First-principles data

| Formula | Space group | System | Functional | Remark | Result |
|---|---|---|---|---|---|
| wurtzite GaN | P63mc | Mn on Ga's site next to a vacancy of N, net spin 5 μB at charge 0 and 4 μB at charge -1 | DD-r2SCAN + one-dimensional multiphonon theory with HSE06 coupling | other routes probably dominate; such values missed their lab check badly, and real capture can be far faster | electron capture cross section by direct multiphonon emission at 300 K for the defect in charge state 0 2.6e-17 cm² |
| diamond-cubic Ge | - | Mn_Ge, at the measured lattice, charge -2, spin 5/2, about Td symmetry, nucleus: Ge with 4 Ge at 2.43 to 2.46 Å, 3.99 Å from the atom with the most spin, mean of 12 alike | DD-PBE0 on HSE06 geometries | the isotropic part lacks core polarization | ⁷³Ge isotropic HF parameter a -3.56 MHz; anisotropic ⁷³Ge hyperfine coupling constant b (A∥ = a + 2b) -0.14 MHz |
| cubic Rh | Fm-3m | Sb randomly substituted for Rh, 2.9 defects per 100 lattice sites | PBEsol | - | DOS at E_F 1.2 states/(eV atom) |
| product-side complex on the gas-phase ligand-exchange pathway from RuOF4 + AlI3 to RuOF3I + AlFI2 | - | singlet spin state | ωB97X-D3(BJ) | - | relative entropy at 298 K and 1 bar (vs. separated reactants) -169.5 J/(mol K); bond length d_F–Al of the additional bond between the two reacting species 1.82 Å; bond order (Mayer) of the additional F···Al bonding interaction between the reactants 0.58; bond length d_O–I of the additional bond between the two reacting species 3.28 Å; bond order (Mayer) of the additional O···I bonding interaction between the reactants 0.18; overall charge on the first reactant's atoms by Hirshfeld (stockholder) partitioning -0.12 e |
| a-In–Ga–Zn–O with cation ratio In:Ga:Zn = 3:1:1 | - | O atom (bonded to 3 In and 1 Zn; 3.96 Å from the defect) at an O vacancy holding one H (charge -1; as H on metal; the missing O was bonded to 2 In and 1 Ga; nearest metals In at 2.0 Å, Ga at 2.2 Å, In at 2.3 Å, In at 3.4 Å and Ga at 3.6 Å) | LAK on r2SCAN geometries | such values missed their lab check; a learned potential made the glass; metals trap two of the electrons, and in HSE06 such forms are almost never as stable as charge +1; the sign means little, as η is near 1 | ¹⁷O quadrupole coupling C_Q (eQV_zz/h) -2.26 MHz |
| zincblende AsB | - | Mn_i | DD-RSH-CAM | a lower state may be missing; this method missed its lab check | highest stable charge state 2 e; minimum stable charge q_min 0.00 e |
| 4H-CSi | - | (S_C + Ga_Si) complex, 4H polytype, charge 0, spin 1/2, on the hexagonal site of C and the hexagonal site of Si, about C1 symmetry, nucleus: Si with 3 C at 1.84 Å and 1 S at 2.17 Å, 3.62 Å from the atom with the most spin | DD-PBE0 on HSE06 geometries | may not be the lowest state of this charge; the cell is far too small for this state; sensitive to the k-mesh; the isotropic part lacks core polarization | isotropic HFCC of ²⁹Si -9.86 MHz; ²⁹Si dipolar hyperfine coupling T (A∥ = a_iso + 2T) -7.92 MHz |
| (0001)-oriented beta-Si3N4 with surface concentrations of 6.0 NH2/nm2 and 6.0 NH/nm2 | - | reaction N-H* + GeF4 → N-GeF3* + HF (first ligand exchange), cell area 1.50 nm² | HSE06-D3(BJ)//r2SCAN+rVV10 with a CCSD(T) cluster correction | r2SCAN+rVV10 missed its lab check on barriers | barrier height ΔE‡ referenced to the adsorbed reactant state 1.04 eV; relative energy of the TS (separated reactants = 0) -0.28 eV; reverse activation energy relative to the adsorbed products 0.33 eV; overall barrier E_b (biggest climb from any state to a downstream state, up to and including desorption) 1.04 eV |
| clean (100) surface of copper | - | Si atom (in Cl5Si2; bonded to 2 Cl and Si, and to 2 Cu of the surface) of reacted Si2Cl6 (split into Cl5Si2 (on Cu) and Cl (on Cu)), coverage = 0.99/nm2 | PBEsol ΔSCF on r2SCAN+rVV10 geometries | not checked against measurements; other products may be lower | Si 2p3/2 binding energy shift with respect to Si bound to 3 Cl and another Si in gaseous Si2Cl6 (adsorbate-free surface's work function added) -3.38 eV |
| beta-Ga2O3 | C2/m | Sr on Ga's site, charge +2, spin 3/2, on the Ga site with 6 O at a mean 2.00 Å, about Cs symmetry, nucleus: O with 2 Ga at 1.88 to 2.04 Å and 1 Sr at 2.39 Å, with the most spin, mean of 2 alike | HSE06 | a lower, rearranged state exists; a state with opposed spins is lower; the ground state is unsure | isotropic hyperfine interaction with the oxygen-17 nucleus -31.3 MHz; anisotropic ¹⁷O hyperfine coupling constant b (A∥ = a + 2b) -30.1 MHz; C_Q(¹⁷O) -9.06 MHz; EFG asymmetry parameter η 0.87; spin-up minus spin-down electron count in the atom's Voronoi cell 0.585 electrons; local s-channel spin population (PAW-sphere projection) 0.016 electrons |
| cubic MgSe4Zn3 | P-43m | Er_Zn, ordered alloy, elemental reference states for all atomic chemical potentials | r2SCAN with HSE06 band edges | the guest's 4f shell is frozen; not checked against measurements | formation energy ΔE_f with the Fermi level at the center of the bandgap -2.04 eV; defect charge state q (E_F at midgap) 1 e |
| gas-phase protolysis WH2Cp2 + (CH3)2NNH2 → WH(CH3N(CH3)NH)Cp2 + H2 | - | - | ωB97X-D3(BJ) | - | entropy of activation at 298 K with respect to the free reactants (singlet channel, 1 bar standard state) -174.6 J/(mol K); ΔZPE‡ (singlet, relative to separated reactants) -5.7 kJ/mol |